{"formula": "N_O-H complex near the a-Al₂O₃/a-InGaZnO₄ interface", "case": "z = 2.7 Å into amorphous Al₂O₃, with z = 0 at interface 1", "xc": "r²SCAN", "remark": "one site in one model; the glass itself may hold the carrier; the passivant doesn't stay bonded at the defect; includes a wider rearrangement of the stack; an unsure charge correction; its depth differs with its charge; the same calculation in HSE06 missed its lab check", "transition level above valence band of amorphous InGaZnO4 (+6/+5) [eV]": 0.28, "transition level above valence band of amorphous InGaZnO4 (+5/0) [eV]": 0.94}
{"formula": "Ga in place of Si near the interface of amorphous SiO₂ atop amorphous InGaZnO₄ in model 2", "case": "2.8 Å from interface 1 in a-SiO₂, coordinated by 4 O", "xc": "HSE", "remark": "one site in one model; a metastable level; involves a charge at which the stack's own anions bond to each other; this method missed its lab check", "transition level above valence band of amorphous InGaZnO4 (+1/0) [eV]": 0.79, "transition level below conduction band of amorphous InGaZnO4 (+1/0) [eV]": 1.84, "transition level above valence band of amorphous SiO2 (+1/0) [eV]": 2.11, "transition level below conduction band of amorphous SiO2 (+1/0) [eV]": 5.37}